formula  space group  case  method  remark  result
MgMo₄Al intermetallic  C2/m, no. 12  neutral Mo antisite on the Mg site (Mo(Mg)), 36-atom cell  PBE  -  DOS within ~0.4 eV of EF 0.722 states/eV per atom
bcc Fe  Im3̄m, no. 229  Mo substitutional (Mo(Fe)), 1 in 32  r²SCAN  doubtful  DOS within ~0.4 eV of EF 0.666 states/eV per atom; spin polarization near EF -30.09 %; total magnetization of the cell 75.14 μB; maximum spin magnetic moment on a single atom 2.605 μB
Ge₃C  R3m, no. 160  P-on-Ge substitution (P(Ge)) (site 9 of 12), 2.78% P  r²SCAN+D3(BJ)  -  DOS within ~0.4 eV of EF 0.137 states/eV per atom
Sr2ZrRuO6  I4/m  -  PBEsol  -  DOS within ~0.4 eV of EF 0.290 states/eV per atom; spin polarization near EF -68.98 %; maximum spin magnetic moment on a single atom 1.062 μB
Hf₃TaSe₇Te  P3m1, no. 156  -  r²SCAN  -  DOS within ~0.4 eV of EF 0.259 states/eV per atom
Sr2N  R-3m  B substituting for N, 25% B  PBEsol  -  DOS within ~0.4 eV of EF 0.673 states/eV per atom
cobalt nickel silicide CoNiSi₄  R3̄m, no. 166  -  r²SCAN  -  DOS within ~0.4 eV of EF 0.174 states/eV per atom
hafnium niobium titanium oxide HfNbTi₂O₈  P1, no. 1  neutral Ti self-interstitial (Tiᵢ), 36-atom cell  PBEsol  -  DOS within ~0.4 eV of EF 0.370 states/eV per atom
TaW2Mo2C5  P3m1  Mn substituting for W (site 1 of 2), 16.7% Mn  PBE  -  DOS within ~0.4 eV of EF 0.279 states/eV per atom
Ti3NbN4  R-3m  W substituting for Nb, 1 in 4  PBE  -  DOS within ~0.4 eV of EF 0.404 states/eV per atom
TiHfCN  R3m  neutral C vacancy, 28-atom cell  MS2  -  DOS within ~0.4 eV of EF 0.301 states/eV per atom
TiMoS₂Se₂  P6̄m2, no. 187  neutral O interstitial (Oᵢ), 24-atom cell  LDA  doubtful: the average over energy may be far from the value at the Fermi level itself, and can even change the other way  DOS within ~0.4 eV of EF 0.268 states/eV per atom
tantalum tungsten nitride TaWN₂  Imm2, no. 44  neutral Ta vacancy defect (v(Ta)), 32-atom cell  PBEsol  -  DOS within ~0.4 eV of EF 0.234 states/eV per atom
B2 CoAl  Pm3̄m, no. 221  -  PBE  doubtful  DOS within ~0.4 eV of EF 0.427 states/eV per atom
Ge₄Si₃C  R3m, no. 160  Sn-on-Si substitution (Sn(Si)) (site 1 of 3), 1 in 12  vdW-DF-cx  -  DOS within ~0.4 eV of EF 0.108 states/eV per atom
NbSnS₂Se₂  P2/m, no. 10  -  PBE+D3(BJ)  -  DOS within ~0.4 eV of EF 0.383 states/eV per atom
tungsten molybdenum silicide W₃MoSi₈  C2/m, no. 12  neutral W vacancy defect (v(W)) (site 1 of 2), 36-atom cell  RPBE  -  DOS within ~0.4 eV of EF 0.106 states/eV per atom
Z-phase NbCrN  -  Bi-on-Nb substitution (Bi(Nb)), 25% Bi  vdW-DF-cx  -  DOS within ~0.4 eV of EF 0.513 states/eV per atom
Nb₂O₃Se  P3m1, no. 156  under -3% of biaxial strain in the (0001) plane (on the ordered crystal's own axes)  PBE  doubtful  DOS within ~0.4 eV of EF 0.764 states/eV per atom
TiNbRu₄Al₂ intermetallic  R3̄m, no. 166  neutral Ti antisite on the Nb site (Ti(Nb)), 32-atom cell  r²SCAN+SOC  doubtful  DOS within ~0.4 eV of EF 0.523 states/eV per atom
CoPt3Cu2  P3m1  -  r²SCAN  -  DOS within ~0.4 eV of EF 0.626 states/eV per atom; spin polarization near EF -28.88 %; maximum spin magnetic moment on a single atom 2.078 μB
tantalum molybdenum carbide TaMoC₂  P6̄m2, no. 187  -  r²SCAN  -  DOS within ~0.4 eV of EF 0.482 states/eV per atom
tantalum niobium carbide Ta₃NbC₃  R3m, no. 160  N-on-C substitution (N(C)) (site 2 of 3), 1 in 12  MS2  -  DOS within ~0.4 eV of EF 0.294 states/eV per atom
titanium germanide Ti₅Ge₃  P6₃/mcm, no. 193  -  optB88-vdW  -  DOS within ~0.4 eV of EF 0.765 states/eV per atom
tin germanide SnGe₃  R3m, no. 160  neutral H interstitial (Hᵢ), 28-atom cell  r²SCAN  -  DOS within ~0.4 eV of EF 0.135 states/eV per atom
HfZrC2  P4/mmm  B substituting for C (next to 2 Hf and 4 Zr), 1 in 16  r²SCAN  -  DOS within ~0.4 eV of EF 0.152 states/eV per atom
Ta₃Nb₃CN₅  P4mm, no. 99  -  PBEsol  -  DOS within ~0.4 eV of EF 0.398 states/eV per atom
orthorhombic NiGe  Pnma  (010) surface, 3.5 Å film  PBE  -  DOS within ~0.4 eV of EF 0.667 states/eV per atom
δ-MoN  P6₃mc, no. 186  Sn-on-Mo substitution (Sn(Mo)) (site 2 of 2), 1 in 16  r²SCAN+rVV10  -  DOS within ~0.4 eV of EF 0.416 states/eV per atom
hafnium titanium selenide HfTi₄Se₁₀  P3̄m1, no. 164  neutral Se vacancy defect (v(Se)) (site 4 of 5), 45-atom cell  optB88-vdW  -  DOS within ~0.4 eV of EF 0.369 states/eV per atom
Hf₂TeSe₃  P3̄m1, no. 164  -  PBE+D3(BJ)  -  DOS within ~0.4 eV of EF 0.159 states/eV per atom; arithmetic mean of the Voigt and Reuss shear moduli 24.67 GPa; E_Hill 59.12 GPa; second-order elastic constant C11 101.2 GPa; second-order elastic constant C12 18.40 GPa; second-order elastic constant C13 9.38 GPa
WMoGeSi3  Amm2  -  PBEsol  -  DOS within ~0.4 eV of EF 0.154 states/eV per atom